crystal	symmetry	theory	cell volume per atom [Å^3/atom]
Pd$_{4}$Se$_{4}$Te$_{3}$S	P1	GGA-PBEsol	20.7
GaInZnTe$_{4}$	I-4	r²SCAN	32.4